Simulation summary

a-Ga-Zn-O (cation ratio Ga:Zn = 5:1), O atom (bonded to 3 Ga; 3.90 Å from the defect) at an O vacancy (charge 0; the missing O was bonded to 3 Ga; nearest metals Ga at 1.5 Å, Ga at 1.7 Å, Ga at 2.4 Å, Ga at 3.1 Å and Ga at 3.4 Å) by HSE06 on r²SCAN geometries (remark: such values missed their lab check; a learned potential made the glass) => ¹⁷O quadrupole coupling C_Q (eQV_zz/h) 6.37 MHz
amorphous In2O3, O atom (bonded to 4 In; 3.10 Å from the defect) at interstitial H (charge -1; as a hydroxyl; nearest metals In at 2.5 Å, In at 2.7 Å, In at 2.9 Å, In at 2.9 Å and In at 3.1 Å) by HSE06 on r²SCAN geometries (remark: such values missed their lab check; a learned potential made the glass; the structure isn't a minimum in HSE06; it may ionize in a larger cell; metals trap two of the electrons, and in HSE06 such forms are almost never as stable as charge +1) => ¹⁷O quadrupole coupling C_Q (eQV_zz/h) -3.21 MHz
amorphous In-Ga oxide (In:Ga = 1:1), O atom (bonded to 1 In and 2 Ga; 3.02 Å from the defect) at an O vacancy (charge +2; the missing O was bonded to 3 In; nearest metals In at 2.7 Å, In at 2.7 Å, Ga at 2.8 Å, In at 2.9 Å and In at 3.2 Å) by r²SCAN (remark: such values missed their lab check; a learned potential made the glass) => ¹⁷O quadrupole coupling C_Q (eQV_zz/h) 4.86 MHz, η (EFG) 0.56
a-In-Ga-O (cation ratio In:Ga = 1:2), O atom (bonded to 1 In and 2 Ga; 3.18 Å from the defect) at interstitial H (charge -1; as H on metal; nearest metals In at 1.8 Å, Ga at 1.9 Å, Ga at 2.6 Å, In at 2.7 Å and Ga at 3.2 Å) by HSE06 on r²SCAN geometries (remark: such values missed their lab check; a learned potential made the glass; usually not the lowest form at this charge) => ¹⁷O quadrupole coupling C_Q (eQV_zz/h) 5.03 MHz
a-In-Ga-O (cation ratio In:Ga = 1:5), O atom (bonded to 1 In and 2 Ga; 3.36 Å from the defect) at interstitial H (charge -1; as a hydroxyl; nearest metals Ga at 2.3 Å, Ga at 2.8 Å, Ga at 2.8 Å, Ga at 2.8 Å and Ga at 3.2 Å) by r²SCAN (remark: such values missed their lab check; a learned potential made the glass; the structure isn't a minimum in HSE06; metals trap two of the electrons, and in HSE06 such forms are almost never as stable as charge +1) => ¹⁷O quadrupole coupling C_Q (eQV_zz/h) 4.58 MHz, η (EFG) 0.47
a-In-Zn-O (cation ratio In:Zn = 2:1), O atom (bonded to 3 In; 3.99 Å from the defect) at an O vacancy holding one H (charge -1; as H on metal; the missing O was bonded to 3 In; nearest metals In at 1.8 Å, In at 2.1 Å, In at 2.7 Å, In at 3.5 Å and In at 3.6 Å) by r²SCAN (remark: such values missed their lab check; a learned potential made the glass; it may ionize in a larger cell; metals trap two of the electrons, and in HSE06 such forms are almost never as stable as charge +1) => ¹⁷O quadrupole coupling C_Q (eQV_zz/h) 3.60 MHz, η (EFG) 0.45
amorphous indium gallium zinc oxide with an atomic ratio of In:Ga:Zn = 2:1:3, O atom (bonded to 3 In and 1 Zn; 2.28 Å from the defect) at an O vacancy (charge +2; the missing O was bonded to 2 In and 2 Zn; nearest metals Zn at 1.8 Å, In at 2.6 Å, Zn at 2.6 Å, In at 2.7 Å and In at 3.4 Å) by HSE06 on r²SCAN geometries (remark: such values missed their lab check; a learned potential made the glass; includes a lasting rearrangement of the glass) => ¹⁷O quadrupole coupling C_Q (eQV_zz/h) 2.12 MHz
amorphous In-Ga-Zn oxide (In:Ga:Zn = 1:4:1), O atom (bonded to 2 Ga and 1 Zn; 2.84 Å from the defect) at an O vacancy (charge 0; the missing O was bonded to 3 Ga; nearest metals Ga at 1.5 Å, Ga at 1.7 Å, Ga at 2.5 Å, Ga at 3.3 Å and Ga at 3.5 Å) by r²SCAN (remark: such values missed their lab check; a learned potential made the glass) => ¹⁷O quadrupole coupling C_Q (eQV_zz/h) 4.33 MHz, η (EFG) 0.83
amorphous In-Ga-Zn oxide (In:Ga:Zn = 3:1:2), O atom (bonded to 3 In and 1 Zn; 3.91 Å from the defect) at interstitial H (charge +1; as a hydroxyl; nearest metals In at 2.4 Å, In at 2.4 Å, Ga at 2.4 Å, Zn at 2.6 Å and Zn at 3.2 Å) by r²SCAN (remark: such values missed their lab check; a learned potential made the glass) => ¹⁷O quadrupole coupling C_Q (eQV_zz/h) -2.10 MHz, η (EFG) 0.79
a-In-Ga-O (cation ratio In:Ga = 2:1), O atom (bonded to 2 In and 1 Ga; 2.45 Å from the defect) at an O vacancy holding one H (charge +1; as H on metal; the missing O was bonded to 2 In and 2 Ga; nearest metals Ga at 2.0 Å, In at 2.0 Å, In at 2.2 Å, Ga at 2.5 Å and Ga at 3.7 Å) by r²SCAN (remark: such values missed their lab check; a learned potential made the glass) => ¹⁷O quadrupole coupling C_Q (eQV_zz/h) 4.57 MHz, η (EFG) 0.74
amorphous In-Ga oxide (In:Ga = 3:1), O atom (bonded to 3 In; 1.49 Å from the defect) at interstitial H (charge +1; as a hydroxyl; nearest metals In at 2.4 Å, In at 2.4 Å, In at 2.8 Å, In at 2.9 Å and In at 2.9 Å) by HSE06 on r²SCAN geometries (remark: such values missed their lab check; a learned potential made the glass) => ¹⁷O quadrupole coupling C_Q (eQV_zz/h) 4.40 MHz
amorphous In-Ga-Zn oxide (In:Ga:Zn = 2:3:1), O atom (bonded to 2 Ga and 1 Zn; 3.11 Å from the defect) at interstitial H (charge +1; as a hydroxyl; nearest metals Ga at 2.3 Å, Zn at 2.5 Å, In at 2.6 Å, Ga at 3.0 Å and In at 3.2 Å) by LAK on r²SCAN geometries (remark: such values missed their lab check; a learned potential made the glass) => ¹⁷O quadrupole coupling C_Q (eQV_zz/h) 4.28 MHz
amorphous Ga2O3, O atom (of a hydroxyl; neighbours Ga at 1.90 Å (which has 5 O), Ga at 2.04 Å (6 O); H at 1.000 Å; 1.0 Å from the defect) at interstitial H (charge -1; as a hydroxyl; nearest metals Ga at 2.4 Å, Ga at 2.4 Å, Ga at 2.6 Å, Ga at 2.6 Å and Ga at 2.6 Å) by HSE06 on r²SCAN geometries (remark: such values missed their lab check; a learned potential made the glass; metals trap two of the electrons; includes a lasting rearrangement of the glass) => ¹⁷O quadrupole coupling C_Q (eQV_zz/h) -3.94 MHz, η (EFG) 0.34
a-Ga-Zn-O (cation ratio Ga:Zn = 1:5), O atom (bonded to 4 Zn; 2.49 Å from the defect) at an O vacancy holding one H (charge -1; as H on metal; the missing O was bonded to 1 Ga and 2 Zn; nearest metals Ga at 1.5 Å, Zn at 1.5 Å, Zn at 1.9 Å, Zn at 3.1 Å and Zn at 3.2 Å) by LAK on r²SCAN geometries (remark: such values missed their lab check; a learned potential made the glass; it may ionize in a larger cell; metals trap two of the electrons, and in HSE06 such forms are almost never as stable as charge +1) => ¹⁷O quadrupole coupling C_Q (eQV_zz/h) 2.20 MHz
amorphous In-Ga-Zn oxide (In:Ga:Zn = 1:2:1), O atom (neighbours Ga at 1.83 Å (which has 4 O), Ga at 1.90 Å (5 O), Zn at 2.02 Å (3 O); 3.66 Å from the defect) at an O vacancy holding one H (charge -1; as H on metal; the missing O was bonded to 1 In, 1 Ga and 1 Zn; nearest metals Ga at 1.8 Å, Zn at 2.1 Å, In at 2.6 Å, Zn at 3.0 Å and Ga at 3.2 Å) by HSE06 on r²SCAN geometries (remark: such values missed their lab check; a learned potential made the glass; it may ionize in a larger cell; metals trap two of the electrons, and in HSE06 such forms are almost never as stable as charge +1; the sign means little, as η is near 1) => ¹⁷O quadrupole coupling C_Q (eQV_zz/h) -4.10 MHz, η (EFG) 0.94
amorphous indium gallium zinc oxide with an atomic ratio of In:Ga:Zn = 1:3:6, O atom (bonded to 4 Zn at 1.95 to 2.11 Å), quenched structure 6, no defects by r²SCAN with semicore states (remark: such values missed their lab check; a learned potential made the glass) => ¹⁷O quadrupole coupling C_Q (eQV_zz/h) 3.45 MHz
amorphous indium gallium zinc oxide with an atomic ratio of In:Ga:Zn = 3:1:1, O atom (bonded to 2 In, 1 Ga and 1 Zn; to 2 In and 1 Ga without the defect; 3.36 Å from the defect) at an O vacancy (charge +2; the missing O was bonded to 3 In; nearest metals In at 2.4 Å, In at 2.5 Å, In at 3.0 Å, Zn at 3.1 Å and In at 3.2 Å) by r²SCAN (remark: such values missed their lab check; a learned potential made the glass) => ¹⁷O quadrupole coupling C_Q (eQV_zz/h) 4.35 MHz, η (EFG) 0.09
amorphous Ga-Zn oxide (Ga:Zn = 2:1), O atom (bonded to 3 Ga; 2.64 Å from the defect) (the lower in coupling of 2 such) at an O vacancy holding one H (charge +1; as H on metal; the missing O was bonded to 2 Ga and 1 Zn; nearest metals Zn at 1.7 Å, Ga at 1.8 Å, Ga at 3.1 Å, Ga at 3.3 Å and Ga at 3.3 Å) by r²SCAN (remark: such values missed their lab check; a learned potential made the glass) => ¹⁷O quadrupole coupling C_Q (eQV_zz/h) 4.58 MHz, η (EFG) 0.54
amorphous In-Zn oxide (In:Zn = 5:1), O atom (of a hydroxyl; neighbours In at 2.11 Å (which has 6 O), In at 2.25 Å (5 O), In at 2.26 Å (6 O); H at 0.982 Å; 0.98 Å from the defect) at interstitial H (charge -1; as a hydroxyl; nearest metals Zn at 2.2 Å, In at 2.3 Å, In at 2.6 Å, In at 2.8 Å and In at 3.4 Å) by LAK on r²SCAN geometries (remark: such values missed their lab check; a learned potential made the glass; it may ionize in a larger cell; metals trap two of the electrons, and in HSE06 such forms are almost never as stable as charge +1) => ¹⁷O quadrupole coupling C_Q (eQV_zz/h) -5.41 MHz, η (EFG) 0.44
amorphous In-Ga-Zn oxide (In:Ga:Zn = 5:1:6), O atom (bonded to 2 In and 2 Zn at 1.97 to 2.33 Å), defect-free, quenched sample 5 by LAK on r²SCAN geometries (remark: such values missed their lab check; a learned potential made the glass; the sign means little, as η is near 1) => ¹⁷O quadrupole coupling C_Q (eQV_zz/h) -2.77 MHz
amorphous indium gallium zinc oxide with an atomic ratio of In:Ga:Zn = 3:2:1, O atom (bonded to 1 In, 2 Ga and 1 Zn; 3.59 Å from the defect) at interstitial H (charge +1; as a hydroxyl; nearest metals Ga at 2.4 Å, In at 2.6 Å, Ga at 2.7 Å, Ga at 3.1 Å and Ga at 3.2 Å) by LAK on r²SCAN geometries (remark: such values missed their lab check; a learned potential made the glass; includes a lasting rearrangement of the glass; the sign means little, as η is near 1) => ¹⁷O quadrupole coupling C_Q (eQV_zz/h) 3.13 MHz
amorphous In-Ga-Zn oxide (In:Ga:Zn = 2:1:2), O atom (neighbours Zn at 1.95 Å (which has 4 O), Ga at 2.07 Å (5 O), In at 2.21 Å (6 O), In at 2.29 Å (6 O); 3.53 Å from the defect) at an O vacancy holding one H (charge +1; as H on metal; the missing O was bonded to 2 Ga and 1 Zn; nearest metals Ga at 1.7 Å, Zn at 2.1 Å, Ga at 2.8 Å, Zn at 2.9 Å and In at 3.4 Å) by LAK on r²SCAN geometries (remark: such values missed their lab check; a learned potential made the glass; includes a lasting rearrangement of the glass) => ¹⁷O quadrupole coupling C_Q (eQV_zz/h) -2.02 MHz, η (EFG) 0.52
a-InGaZnO4 cooled at a rate of 3 × 10¹² K/s, O atom (bonded to 2 In, 1 Ga and 1 Zn; 2.97 Å from the defect) at interstitial H (charge -1; as a hydroxyl; nearest metals Zn at 2.5 Å, In at 2.6 Å, In at 2.7 Å, In at 2.7 Å and In at 2.7 Å) by HSE06 on r²SCAN geometries (remark: such values missed their lab check; a learned potential made the glass; metals trap two of the electrons, and in HSE06 such forms are almost never as stable as charge +1; includes a lasting rearrangement of the glass) => ¹⁷O quadrupole coupling C_Q (eQV_zz/h) -2.73 MHz
a-In-Zn-O (cation ratio In:Zn = 1:3), O atom (bonded to 2 In and 2 Zn; 3.59 Å from the defect) at interstitial H (charge -1; as H on metal; nearest metals Zn at 1.6 Å, In at 1.9 Å, Zn at 2.7 Å, Zn at 3.0 Å and Zn at 3.1 Å) by r²SCAN (remark: such values missed their lab check; a learned potential made the glass; usually not the lowest form at this charge) => ¹⁷O quadrupole coupling C_Q (eQV_zz/h) 2.55 MHz, η (EFG) 0.44
a-In-Zn-O (cation ratio In:Zn = 1:2), O atom (bonded to 3 In at 2.10 to 2.13 Å), quenched structure 3, no defects by LAK on r²SCAN geometries (remark: such values missed their lab check; a learned potential made the glass) => ¹⁷O quadrupole coupling C_Q (eQV_zz/h) -5.35 MHz